Calculations on the reaction Si-O-H* + SiH(NMe2)3 → Si-O-SiH(NMe2)2* + HNMe2 (next cycle's ligand exchange; following O-H* + SiCl4 → O-SiCl3* + HCl and then O-SiCl3* + H2O → O-SiCl2(OH)* + HCl and then O-SiCl2(OH)* + H2O → O-SiCl(OH)2* + HCl and then O-SiCl(OH)2* + H2O → O-Si(OH)3* + HCl; the grafted Si is bonded to one O of the surface) on α-cristobalite SiO2(101) with 4.9 single silanols per nm² (1.63 nm² cell) with RPBE//r²SCAN+rVV10 (remark: r2SCAN+rVV10 missed its lab check on barriers) yield an activation barrier (from the adsorbed state) of 0.56 eV, a transition-state energy (relative to the separated reactants) of 0.90 eV, a reverse barrier (from the adsorbed products) of 1.27 eV and an overall barrier (largest rise from any state to a later one, desorption included) of 0.90 eV.